Calculated properties

Calculations on GeSi10C in P3m1 (-3% biaxial strain in the (0001) plane) with GGA-PBEsol yield an energy relative to the unstrained structure of 22.32 meV atom⁻¹ and an average in-plane stress (tensile positive) of -6.441 GPa. Calculations on Mg5SSeTe3 in R3m with r²SCAN yield an E_f of -1.21 eV atom⁻¹. Calculations on Zr3Ti3C4 in C2, monoclinic with r2SCAN+D3(BJ)-ATM yield a computed band-gap energy of 0.00 eV. Calculations on GaIn6N2As5 in R3m with PET-OMat-S (machine-learned potential) yield a lowest ω_opt(Γ) (< 0 if imaginary) of 25.03 cm⁻¹. Calculations on In3GaBi4 in P-43m, cubic with LDA yield an atomic volume of 35.5 Å³/atom. With r²SCAN, we obtain for Zr2S in P-3m1 an electronic DOS in a window of about ±0.2 eV centered on the Fermi energy of 0.351 states/eV per atom, an avg. Fermi velocity vF of 3.858 10⁵ m/s, an intraband plasma frequency ωp (isotropic average) of 3.049 eV, an in-plane Drude plasma frequency of 2.571 eV, a c-axis Drude plasma frequency of 3.831 eV and a (ρλ)_avg over directions of 27.61 10⁻¹⁶ Ω m². With GGA-PBEsol, we obtain for Cd2NF in I41/amd an E_f of -0.51 eV atom⁻¹. Calculations on KLiTlTaSe4 in I222, orthorhombic with r²SCAN yield a calculated density of 5.503 g/cm³, a mean NN distance of 2.684 angstrom, a cell length a of 6.806 angstrom, a lattice constant b of 8.081 angstrom, a lattice constant c of 8.200 angstrom and a mean bond length between the Li site and its 4 nearest neighbours of 2.716 angstrom. Calculations on AlB5N6 in P3m1 (+0.75% biaxial strain in the (0001) plane) with GFN1-xTB (tight binding) yield an atomic volume of 6.8 Å³/atom. Calculations on As4S3O in P1, triclinic (+3% (001) biaxial strain) with r2SCAN+D3(BJ) yield a largest S–ligand distance in the first coordination shell of 2.352 angstrom and a (001) out-of-plane strain of -1.820 %. With LDA, we obtain for Hf2CS MAX phase in P63/mmc, hexagonal an atomic volume of 14.2 Å³/atom. With mBEEF, we obtain for ScNbW4 in F-43m, cubic an atomic volume of 17.3 Å³/atom. Calculations on tetragonal SiS2 in I-42d (+1% uniaxial strain along [100], other dimensions held) with GGA-PBEsol yield a computed band-gap energy of 2.94 eV. With GGA-PBEsol, we obtain for Zr2CN in P4mm, tetragonal a phonon-limited in-plane resistivity ρab at 300 K of 16.46 uOhm cm, a phonon-limited resistivity along the c axis at 300 K of 15.64 uOhm cm, an electron-phonon coupling constant λ of 0.485 and an electron mean free path at 300 K of 7.842 nm. Calculations on AuPbAs in P3m1 with r²SCAN (remark: doubtful) yield an avg. Fermi velocity vF of 9.853 10⁵ m/s. With GGA-PBEsol, we obtain for VCrPt4 in Pmmm an electronic DOS in a window of about ±0.2 eV centered on the Fermi energy of 0.766 states/eV per atom, a spin polarization P close to the Fermi level of 10.38 %, a Hill shear modulus of 136.6 GPa, a Hill-averaged Young's modulus of 349.8 GPa, a highest spin moment of any atom of 0.927 Bohr magnetons and a polycrystalline Poisson's ratio ν (Hill average) of 0.281.